First-principles data

formula  symmetry  case  functional  remark  result
4H-CSi  P63mc  platinum in an interstitial position (Pt_i), 4H host, defect charge -2  DFT (r2SCAN)  such values missed their lab check; the frozen core may make Si's shifts 10 to 20% too large  initial-state shift in Si 2p core-electron binding energy (ΔCEBE) from its perfect-crystal value, for a single atom 2.1 Å from the defect center -1.84 eV; Si 2p ΔBE (initial state, defective minus perfect crystal, 2-atom average at 2.3 Å from the defect center) -0.70 eV; initial-state shift in Si 2p core-electron binding energy (ΔCEBE) from its perfect-crystal value, for a single atom 2.5 Å from the defect center -0.83 eV; initial-state shift in Si 2p core-electron binding energy (ΔCEBE) from its perfect-crystal value, for a single atom 2.6 Å from the defect center -0.81 eV; initial-state shift in Si 2p core-electron binding energy (ΔCEBE) from its perfect-crystal value, for a single atom 3.0 Å from the defect center -0.64 eV; initial-state shift in Si 2p core-electron binding energy (ΔCEBE) from its perfect-crystal value, for a single atom 3.1 Å from the defect center -0.44 eV
first intermediate in the aqueous cleavage of the Si-N bond of Si(OSiH3)(NH2)2-NHSiH3 (a cluster model of silicon oxynitride) by OH⁻ with N(CH3)4⁺  -  3 further explicit waters, etchant at 1 mol/L, its parts already together, associative path; at this point: adduct  B3LYP-D4/C-PCM  -  d(Si–N) for the bond to the leaving group 1.751 Å
LaF3(0001)  -  ligand transfer F* + SiBr(CH3)3 → Br* + SiF(CH3)3, which hands Br to a top La atom (originally bonded to 9 F), 1.33 nm² cell  r²SCAN+rVV10  not checked against measurements  ΔE of the deepest bound state found vs. the separated reactants -1.46 eV; ΔE_rxn from the most strongly bound state found to the separated products 0.80 eV
OH-covered a-InGaZnO4 with 6.9 OH nm⁻²  -  reaction O-H* + Si2Cl6 → O-Si(SiCl3)Cl2* + HCl (first ligand exchange; SiCl3 = trichlorosilyl), 1.16 nm² simulation cell  r²SCAN+rVV10  this method missed its lab check on barriers; a barrierless path may exist; a higher saddle may lie on the way; a lower path may exist; a more strongly bound state lies off this path; one patch of a glass that a learned potential made  energy barrier measured from the adsorbed state 0.81 eV; overall energy barrier including desorption (largest rise from any state to a later one) 0.81 eV
hexagonal La2O3  -  carbon-for-lanthanum substitution (C_La), spin magnetic moments of 0 and 1 μB in charge states -1 and -2, respectively, metastable in charge state -1  DFT (r2SCAN)  it has rearranged away from the named sites; one charge is never the lowest (negative U); the same atoms are lower as another defect  mass-weighted displacement ΔQ between charge states -1 and -2 2.92 amu^½ Å; largest single-atom relaxation between charge states -1 and -2 0.24 Å
ordered AlSb0.5As0.5  P-4m2  bromine-for-antimony substitution (Br_Sb), alloy with ordered site occupancies  r²SCAN+rVV10 with HSE06 band edges  spin-orbit coupling matters here, and is left out  transition level (2+/0) above Ev 0.81 eV; transition level (2+/0) below Ec 0.52 eV
gaseous MgCpCl  -  name: chloro(cyclopentadienyl)magnesium  binary-encounter-Bethe (BEB) theory on G0W0 levels//ωB97X-D3(BJ)  not checked against measurements  total electron-impact ionization cross section at 70 eV 17.6 Å²; total electron-impact ionization cross section at 100 eV 16.8 Å²; total electron-impact ionization cross section at 200 eV 13.0 Å²; total electron-impact ionization cross section at 500 eV 7.44 Å²; total electron-impact ionization cross section at 1000 eV 4.47 Å²
(001)-oriented polar orthorhombic ZrO2 (space group Pca2_1) between short-circuited titanium-terminated TiN(111) electrodes  -  8 cation planes thick, rock-salt TiN strained to fit the film, abrupt single-domain model, polarization counted from cubic fluorite, with 1 O added for each outermost cation at its top interface, polarized away from the top interface  TASK on r²SCAN+rVV10 geometries  not checked against measurements  internal electric field along the film normal (positive along the polarization) -5.3 MV/cm
wurtzite AlN  P63mc  Mg on Al's site next to Mg on Al's site, charge +1, spin 3/2, about C1 symmetry, nucleus: Al with 4 N at 1.87 to 1.90 Å, 3.75 Å from the atom with the most spin  DD-PBE0 on HSE06 geometries  the isotropic part lacks core polarization  a_iso(²⁷Al) -9.69 MHz; axial part b of the aluminum-27 hyperfine interaction (A∥ = A_iso + 2b) 0.42 MHz
HF2⁻-mediated Si–O bond scission in the SiO2 model cluster SiF3-OSi(OH)3 in water  -  1 M etchant, 6 more waters treated explicitly, associative channel  ωB97M-V/SMD//B3LYP-D4  this method missed its lab check  gas-phase electronic contribution to the activation free energy at 25 °C 80.6 kJ mol⁻¹; continuum solvation contribution to the Gibbs energy of activation at 25 °C -39.5 kJ mol⁻¹; zero-point component ΔE_ZPE of the Gibbs activation energy at 25 °C -9.2 kJ mol⁻¹; thermal enthalpy contribution to ΔG‡ at 25 °C 2.3 kJ mol⁻¹; entropic component of the activation free energy (−TΔS, 25 °C) -5.7 kJ mol⁻¹
supported Nb_4 cluster on hydroxylated α-Al2O3(0001) at a bridging-OH density of 15.3 nm⁻²  -  lowest-energy structure found, unreacted with the surface  HSE06+D3(BJ)//r²SCAN+rVV10  the same calculation in r2SCAN+rVV10 missed its lab check; may include a change of the surface itself; rests on an intact structure that is metastable against reacting with the surface  cluster binding energy per atom vs. separated adatoms on the surface (positive = bound) 2.05 eV; binding energy per atom relative to free atoms (positive = bound) 3.61 eV; energy to split into supported clusters of 2 and 2 atoms 3.12 eV
adsorbed ClF3 on an unsupported WS2 monolayer  -  molecularly adsorbed at 0.72 per nm²  rev-vdW-DF2//r²SCAN+rVV10  not checked against measurements  adsorption energy E_ads (negative = exothermic) -0.39 eV